Calculated properties

PBEsol gives Cs<sub>2</sub>SnGeBr<sub>6</sub> (P4/m) a ΔH<sub>f</sub> of -1.30 eV per atom. optB88-vdW predicts that LiPb<sub>2</sub>O<sub>6</sub>I (Fm-3m) (remark: doubtful: it includes the strain energy of another functional's geometry) has a ΔH<sub>f</sub> of -1.03 eV per atom. PBE predicts that In<sub>3</sub>P<sub>2</sub>As (Imm2) has a ΔH<sub>f</sub> of -0.26 eV per atom. SCAN predicts that SiPb (Pm-3m) has a ΔH<sub>f</sub> of 0.72 eV per atom. r2SCAN predicts that wurtzite InN (P63mc) has a ΔH<sub>f</sub> of -0.10 eV per atom. As measured, InN (P63mc) has a formation enthalpy of -4.8 kcal/mol (298 K). MACE-MPA-0 (machine-learned potential) gives InAl<sub>5</sub>N<sub>6</sub> (Cm) a ΔH<sub>f</sub> of -1.17 eV per atom. PET-OMat-S (machine-learned potential) gives ScNbCo<sub>2</sub>Bi<sub>2</sub> (R3m) a ΔH<sub>f</sub> of -0.25 eV per atom. PBEsol predicts that Ga<sub>2</sub>AlPAs<sub>2</sub> (Pm) has a ΔH<sub>f</sub> of -0.38 eV per atom.